BeAlB, (110) film, about 9 Å thick, with Zn for the outermost Al by DFT (PBEsol) → work function 4.96 eV
Bi2 Ca1 (001) (space group Cmcm), d_slab = 9.0 Å by DFT-LDA → work function 3.94 eV
S3 Se1 Sn1 Ta1, ultrathin sheet by DFT (PBEsol) → work function 5.37 eV
Ru2 Ta1 V1 (110) (space group P4/mmm), d_slab = 4.1 Å by DFT (PBEsol) → work function 4.55 eV
Ni1 Pt1 Si2 (100) (space group Pmn21), d_slab = 7.0 Å by DFT-LDA → work function 4.94 eV
Ni1 Si2 Ti1 (100) (space group Pmn21), d_slab = 3.8 Å by r2SCAN+rVV10 → work function 4.60 eV
Mo1 Ru1 (11-20) (space group P-6m2), d_slab = 9.6 Å by rVV10 → work function 4.57 eV
HfSe2, P substituting for Se in a sheet, 12.5% P by MS2 → work function 5.48 eV
MoPt2-type VNi2 (001), d_slab = 11.3 Å by DFT (PBEsol) → work function 5.00 eV
Hf1 S8 Ta1 Zr2, ultrathin sheet by DFT (PBEsol) → work function 5.34 eV
Mg2 Zn1 (001) (space group C2/c), d_slab = 7.5 Å by DFT-LDA → work function 4.02 eV
Li1 Na1 O4 Ti2 (010) (space group C2/m), d_slab = 7.3 Å by DFT (PBEsol) → work function 2.14 eV
RhNiAl2 (space group P4/mmm), (110) surface, 4.1 Å film by optB88-vdW → work function 4.68 eV
Co3 Si5 Zn1 (11-20) (space group P3m1), d_slab = 7.6 Å by DFT (PBE) → work function 4.62 eV
IrCoSi2 (space group P21), (100) surface, 13.7 Å film by r2SCAN meta-GGA → work function 4.82 eV
CoBi2Se4 (space group R-3m), sheet, 2 layers by rev-vdW-DF2 → work function 4.80 eV